## VSiC2 (11-20) (P3m1), 4.7 Å film
PBEsol results
near-Fermi-level density of states (DOS, window half-width ≈ 0.2 eV): 0.389 states/eV per atom

## HfZr2N3 (Immm)
r2SCAN results
near-Fermi-level density of states (DOS, window half-width ≈ 0.2 eV): 0.311 states/eV per atom